When β-Ga2O3 (space group C2/m) doped with 1.6×10²¹ cm⁻³ Si (4.17% substitution on the Ga sublattice) (neutral dopant in a periodic supercell, site coordinated by 4 O, undoped r2SCAN lattice parameters, Cs site symmetry, without SOC) is calculated with r²SCAN (remark: not checked against measurements), the Fermi energy measured from the bottom of the conduction band for rigid filling of the undoped host bands with as many electrons is 1.358 eV and the density of states at EF with the host bands unperturbed and EF shifted to give the same electron concentration is 2.3e+21 per eV per cm³.
When ZnO (space group P63mc) doped with 1.2×10²¹ cm⁻³ Si (2.78% of the Zn sublattice) (neutral dopants arranged periodically, fixed undoped r2SCAN cell, without spin-orbit interaction) is calculated with TASK on r2SCAN geometries (remark: not checked against measurements), the Fermi energy measured from the bottom of the conduction band for rigid filling of the undoped host bands with as many electrons is 1.615 eV and the density of states at EF with the host bands unperturbed and EF shifted to give the same electron concentration is 3e+21 per eV per cm³.
When 4H-SiC (P63mc) at a substitutional P doping level of 7.6×10²⁰/cm³ (1.56% of C lattice sites) (periodic supercell, dopant charge state q = 0, h site next to 4 Si, undoped r2SCAN cell parameters, site point group 3m, SOC not included) is calculated with HSE06 on r2SCAN geometries (remark: not checked against measurements; another form is close in energy, and other methods may prefer it), the Fermi energy EF above the conduction-band minimum (CBM) is 0.302 eV.
We ran r²SCAN on ZnO (P63mc) with I on 6.25% of the O sites (2.6×10²¹ cm⁻³) (periodic array of neutral dopants, at the undoped r2SCAN lattice, no spin-orbit coupling) (remark: not checked against measurements) and found that its electron Fermi energy (EF − Ec) with the donors replaced by host atoms and their electrons compensated by jellium is 1.785 eV.
We ran TASK on r2SCAN geometries on GaN (space group P63mc) doped with 2.7×10²¹ cm⁻³ O (6.25% of the N sublattice) (neutral dopants arranged periodically, fixed undoped r2SCAN cell, without spin-orbit interaction) (remark: not checked against measurements) and found that its electron Fermi energy (EF − Ec) with the donors replaced by host atoms and their electrons compensated by jellium is 1.920 eV.
When Si3Ge (P-4m2) with a substitutional Te concentration of 7.5×10²⁰/cm³ (6.25% of Ge lattice sites) (ordered alloy, neutral dopants in a periodic supercell, undoped r2SCAN lattice parameters, without SOC) is calculated with HSE06 on r2SCAN geometries (remark: not checked against measurements; the sampled k-points may miss some valleys), the electron Fermi energy (EF − Ec) with the donors replaced by host atoms and their electrons compensated by jellium is 0.566 eV.
We ran HSE06 on r2SCAN geometries on InP:S (F-43m, [S] = 1.2×10²¹ cm⁻³, 6.25% of the P sublattice) (non-SOC calculation, ordered array of charge-neutral dopants, undoped r2SCAN+rVV10 cell parameters) (remark: not checked against measurements) and found that its Fermi energy measured from the bottom of the conduction band for rigid filling of the undoped host bands with as many electrons is 1.088 eV and its density of states at EF with the host bands unperturbed and EF shifted to give the same electron concentration is 7.3e+21 per eV per cm³.
We ran r²SCAN on InGaZnO4 (R3m) with Hf on 6.25% of the Zn sites (7.7×10²⁰ cm⁻³) (crystal with Ga and Zn in separate layers, periodic array of neutral dopants, at the undoped r2SCAN lattice, no spin-orbit coupling) (remark: not checked against measurements) and found that its Fermi energy EF above the conduction-band minimum (CBM) is 1.403 eV.
We ran r²SCAN on β-Ga2O3 (space group C2/m) doped with 3.2×10²¹ cm⁻³ Ta (8.33% substitution on the Ga sublattice) (periodic neutral impurity centers, 6 O in the first coordination shell, pristine r2SCAN lattice vectors, non-SOC calculation) (remark: not checked against measurements; dopant states pin the Fermi level, so the carrier count is an estimate) and found that its Fermi energy measured from the bottom of the conduction band for rigid filling of the undoped host bands with as many electrons is 1.568 eV and its density of states at EF with the host bands unperturbed and EF shifted to give the same electron concentration is 2.8e+21 per eV per cm³.
We ran r²SCAN on Ge-doped InGaZnO4 (R3m, 11.1% of Zn sites substituted, 1.4×10²¹ cm⁻³) (crystal with separate Ga and Zn layers, neutral dopants in a periodic supercell, undoped r2SCAN lattice parameters, without SOC) (remark: not checked against measurements) and found that its electron Fermi energy (EF − Ec) with the donors replaced by host atoms and their electrons compensated by jellium is 1.888 eV.
When heavily doped SiGe (F-43m) with 3.12% substitution of Si by Bi ([Bi] = 7.3×10²⁰ cm⁻³) (ordered alloy, neutral dopants in a periodic supercell, undoped r2SCAN lattice parameters, without SOC) is calculated with HSE06 on r2SCAN geometries (remark: not checked against measurements; the Fermi level is uncertain), the Fermi energy EF above the conduction-band minimum (CBM) is 0.218 eV.
We ran LAK on r2SCAN geometries on GaAs (F-43m) with Te on 6.25% of the As sites (1.4×10²¹ cm⁻³) (periodic array of neutral dopants, at the undoped r2SCAN lattice, no spin-orbit coupling) (remark: not checked against measurements) and found that its Fermi energy measured from the bottom of the conduction band for rigid filling of the undoped host bands with as many electrons is 0.701 eV and its density of states at EF with the host bands unperturbed and EF shifted to give the same electron concentration is 8.1e+21 per eV per cm³.
We ran TASK on r2SCAN geometries on β-Ga2O3 (space group C2/m) doped with 3.2×10²¹ cm⁻³ Si (8.33% substitution on the Ga sublattice) (periodic neutral impurity centers, 4 O in the first coordination shell, pristine r2SCAN lattice vectors, non-SOC calculation) (remark: not checked against measurements) and found that its Fermi energy measured from the bottom of the conduction band for rigid filling of the undoped host bands with as many electrons is 1.813 eV and its density of states at EF with the host bands unperturbed and EF shifted to give the same electron concentration is 3.6e+21 per eV per cm³.
We ran LAK on r2SCAN geometries on heavily doped InP (F-43m) with 3.7% substitution of In by Si ([Si] = 7.3×10²⁰ cm⁻³) (non-SOC calculation, ordered array of charge-neutral dopants, undoped r2SCAN+rVV10 cell parameters) (remark: not checked against measurements) and found that its Fermi energy measured from the bottom of the conduction band for rigid filling of the undoped host bands with as many electrons is 0.840 eV and its density of states at EF with the host bands unperturbed and EF shifted to give the same electron concentration is 5.9e+21 per eV per cm³.
When SiGe:P (F-43m, [P] = 1.5×10²¹ cm⁻³, 6.25% of the Ge sublattice) (ordered alloy, neutral dopants in a periodic supercell, undoped r2SCAN lattice parameters, without SOC) is calculated with r²SCAN (remark: not checked against measurements; the sampled k-points may miss some valleys), the Fermi energy EF above the conduction-band minimum (CBM) is 0.344 eV.
When In-site-doped In2O3 (Ia-3) with [Ti]/([Ti] + [In]) = 3.12% (9.5×10²⁰ cm⁻³) (periodic supercell, dopant charge state q = 0, site next to 6 O, undoped r2SCAN cell parameters, site point group 2, SOC not included) is calculated with HSE06 on r2SCAN geometries (remark: not checked against measurements; another form is close in energy, and other methods may prefer it), the Fermi energy EF above the conduction-band minimum (CBM) is 1.177 eV.
We ran HSE06 on r2SCAN geometries on SiGe:Bi (F-43m, [Bi] = 1.5×10²¹ cm⁻³, 6.25% of the Si sublattice) (ordered alloy, neutral dopants in a periodic supercell, undoped r2SCAN lattice parameters, without SOC) (remark: not checked against measurements) and found that its Fermi energy measured from the bottom of the conduction band for rigid filling of the undoped host bands with as many electrons is 0.370 eV and its density of states at EF with the host bands unperturbed and EF shifted to give the same electron concentration is 6.8e+21 per eV per cm³.
We ran r²SCAN on 3C-SiC (F-43m) containing 1.5×10²¹ cm⁻³ of substitutional N_C (3.12% of the C sublattice) (neutral dopants arranged periodically, fixed undoped r2SCAN cell, without spin-orbit interaction) (remark: not checked against measurements) and found that its Fermi energy EF above the conduction-band minimum (CBM) is 0.626 eV.
When ZnO (space group P63mc) doped with 2.6×10²¹ cm⁻³ Sb (6.25% of the Zn sublattice) (periodic array of neutral dopants, at the undoped r2SCAN lattice, site symmetry 1, no spin-orbit coupling) is calculated with LAK on r2SCAN geometries (remark: not checked against measurements; another form is close in energy, and other methods may prefer it), the electron Fermi energy (EF − Ec) with the donors replaced by host atoms and their electrons compensated by jellium is 1.746 eV.
We ran LAK on r2SCAN geometries on SnO2 (P42/mnm) doped on the Sn site at an atomic ratio Ta/(Ta + Sn) = 2.08% (5.7×10²⁰ cm⁻³) (neutral dopants arranged periodically, fixed undoped r2SCAN cell, without spin-orbit interaction) (remark: not checked against measurements) and found that its electron Fermi energy (EF − Ec) with the donors replaced by host atoms and their electrons compensated by jellium is 0.862 eV.
When 3C-SiC (F-43m) with Te on 3.7% of the Si sites (1.8×10²¹ cm⁻³) (periodic array of neutral dopants, at the undoped r2SCAN lattice, site symmetry -43m, no spin-orbit coupling) is calculated with TASK on r2SCAN geometries (remark: not checked against measurements; another form is close in energy, and other methods may prefer it), the electron Fermi energy (EF − Ec) with the donors replaced by host atoms and their electrons compensated by jellium is 1.148 eV.
We ran TASK on r2SCAN geometries on Si3Ge in the P-4m2 structure with 12.5% As occupancy of the Ge sublattice (1.5×10²¹ cm⁻³) (ordered alloy, neutral dopants in a periodic supercell, undoped r2SCAN lattice parameters, without SOC) (remark: not checked against measurements; the sampled k-points may miss some valleys) and found that its Fermi energy EF above the conduction-band minimum (CBM) is 0.686 eV.
We ran HSE06 on r2SCAN geometries on O-site-doped In2O3 (Ia-3) with [Cl]/([Cl] + [O]) = 2.08% (9.5×10²⁰ cm⁻³) (neutral dopants arranged periodically, fixed undoped r2SCAN cell, without spin-orbit interaction) (remark: not checked against measurements) and found that its electron Fermi energy (EF − Ec) with the donors replaced by host atoms and their electrons compensated by jellium is 1.230 eV.
When Si3Ge (P-4m2) with Bi on 0.694% of the Si sites (2.5×10²⁰ cm⁻³) (ordered alloy, periodic array of neutral dopants, site beside 2 Si and 2 Ge, at the undoped r2SCAN lattice, site symmetry mm2, no spin-orbit coupling) is calculated with TASK on r2SCAN geometries (remark: not checked against measurements; another form is close in energy, and other methods may prefer it; the sampled k-points may miss some valleys), the Fermi energy EF above the conduction-band minimum (CBM) is 0.292 eV.
When 4H-SiC (P63mc) doped with antimony to 1.3×10²¹ cm⁻³ (2.78% of the silicon sites) (ordered array of neutral impurities on quasi-cubic (k) sites, 4 nearest-neighbor C, pure host's r2SCAN lattice, local symmetry 3m, spin-orbit coupling neglected) is calculated with r²SCAN (remark: not checked against measurements; another form is close in energy, and other methods may prefer it), the electron Fermi energy (EF − Ec) with the donors replaced by host atoms and their electrons compensated by jellium is 0.379 eV.
When GaN (space group P63mc) doped with 1.2×10²¹ cm⁻³ Se (2.78% of the N sublattice) (neutral dopants arranged periodically, fixed undoped r2SCAN cell, without spin-orbit interaction) is calculated with LAK on r2SCAN geometries (remark: not checked against measurements), the Fermi energy EF above the conduction-band minimum (CBM) is 1.272 eV.
When heavily doped GaAs (F-43m) with 3.7% substitution of As by Te ([Te] = 8.1×10²⁰ cm⁻³) (neutral dopants arranged periodically, fixed undoped r2SCAN cell, without spin-orbit interaction) is calculated with LAK on r2SCAN geometries (remark: not checked against measurements; the sampled k-points may miss some valleys), the Fermi energy EF above the conduction-band minimum (CBM) is 0.587 eV.
We ran TASK on r2SCAN geometries on Ti-doped ZnO (P63mc, 2.08% of Zn sites substituted, 8.8×10²⁰ cm⁻³) (neutral dopants arranged periodically, fixed undoped r2SCAN cell, without spin-orbit interaction) (remark: not checked against measurements) and found that its electron Fermi energy (EF − Ec) with the donors replaced by host atoms and their electrons compensated by jellium is 1.419 eV.
We ran LAK on r2SCAN geometries on ZnO (space group P63mc) doped with 1.2×10²¹ cm⁻³ Lu (2.78% of the Zn sublattice) (neutral dopants arranged periodically, fixed undoped r2SCAN cell, without spin-orbit interaction) (remark: not checked against measurements) and found that its Fermi energy measured from the bottom of the conduction band for rigid filling of the undoped host bands with as many electrons is 1.181 eV and its density of states at EF with the host bands unperturbed and EF shifted to give the same electron concentration is 2e+21 per eV per cm³.
We ran r²SCAN on GaAs (F-43m) with S on 6.25% of the As sites (1.4×10²¹ cm⁻³) (periodic array of neutral dopants, at the undoped r2SCAN lattice, no spin-orbit coupling) (remark: not checked against measurements; the sampled k-points may miss some valleys) and found that its electron Fermi energy (EF − Ec) with the donors replaced by host atoms and their electrons compensated by jellium is 0.868 eV.
When Ge-doped GaN (P63mc, 2.08% of Ga sites substituted, 9.2×10²⁰ cm⁻³) (neutral dopants arranged periodically, fixed undoped r2SCAN cell, without spin-orbit interaction) is calculated with TASK on r2SCAN geometries (remark: not checked against measurements), the Fermi energy EF above the conduction-band minimum (CBM) is 1.150 eV.
When 3C-SiC (F-43m) containing 1.5×10²¹ cm⁻³ of substitutional Te_Si (3.12% of the Si sublattice) (periodic doping, neutral charge state, lattice vectors held at pristine r2SCAN values, -43m symmetry at the dopant, SOC off) is calculated with r²SCAN (remark: not checked against measurements; another form is close in energy, and other methods may prefer it), the Fermi energy EF above the conduction-band minimum (CBM) is 0.902 eV.